Calculated properties

V2CrNa3Se6 (space group C2/m) was studied in HSE06, where its theoretical band gap equals 1.12 eV.

CuNaKF6 (space group P312) was studied in r2SCAN, where its distance to the next valence band of its spin equals 0.71 eV and its distance to the valence top of the other spin equals 0.62 eV.

Within r2SCAN+U shifted to the HSE06 gap, Li2Fe2O9P2F (space group P1) is found to have a theoretical onset above band gap of 0.03 eV, an onset of direct absorption at 10 per μm of 2.17 eV, a direct absorption at 589 nm of 7.3 per μm and an efficiency of an ideal solar cell 0.5 μm thick by direct absorption of 25.6 %.

Within HSE06 with spin–orbit coupling, copper germanium sulfide (space group Imm2) is found to have a hole mass in the heaviest direction of 43 m_e, a hole density of states mass of 1.4 m_e and an effective density of valence states at 300 K of 4.3e+19 per cm³.

Ru4V5Nb (space group P4/mmm) was studied in r2SCAN, where its energy of formation equals -0.27 eV per atom.

Within r2SCAN, CuRhHf2 (space group P4/mmm) is found to have a states at the Fermi level per eV per atom of its element (Hf 5d) of 0.96, a states at the Fermi level per eV per atom of its element (Rh 4d) of 0.39 and a states at the Fermi level per eV per atom of its element (Cu 3d) of 0.19.

Within r2SCAN+rVV10, C16H16Cl4N2O6U (space group P-1) is found to have an energy above hull of 194 meV/atom, a cohesive energy of 5.00 eV/atom, a density of 2.24 g/cm³ and a formation energy with spin-orbit coupling of -0.584 eV/atom.

Au5Pd6Mg (space group Cmmm) was studied in r2SCAN, where its energy of formation equals -0.24 eV per atom.

SnPd4La2Sb3 (space group P-4m2) was studied in r2SCAN, where its states at the Fermi level per eV per atom of its element (Sb 5p) equals 0.41.

Within r2SCAN+rVV10, LaCuTeSe (space group P21/c) is found to have an energy above hull of 0.0 meV/atom, a cohesive energy of 4.81 eV/atom, a density of 6.86 g/cm³ and a formation energy with spin-orbit coupling of -1.414 eV/atom.

Within r2SCAN, lead orthovanadate (space group R-3m) is found to have an electrons per atom (filled shells, O 2p) of 4.8 and a band centre from the valence band top (filled shells, O 2p) of -2.19 eV.

Within r2SCAN, SrMgAg2 (space group P63/mmc) is found to have a states at the Fermi level per eV per atom of its element (Sr 4d) of 0.62 and a states at the Fermi level per eV per atom of its element (Ag 4d) of 0.027.